DFT results

crystal & space group & case & method & remark & surface energy [J/m2] & experiment \\
\hline
Pt2Ga3 & P-3m1 & (0001) surface, 20.9 Å film & PET-MAD-S 1.6 (machine-learned potential) & - & 1.25 & - \\
RuNiSi2 & Pmn21 & (100) surface, 7.5 Å film & PET-OMat-S (machine-learned potential) & - & 1.81 & - \\
Fe & Fm-3m & (001) surface, 18.7 Å film & DFT (PBE) & doubtful: it includes the strain energy of another functional's geometry & 3.33 & Fe (phase not stated): mean surface energy 2.1 J/m² (generally measured just below melting point) \\
tetragonal tungsten(VI) oxide (100) surface & P4/ncc & 7.9 Å film & DFT (PBEsol) & - & 0.97 & - \\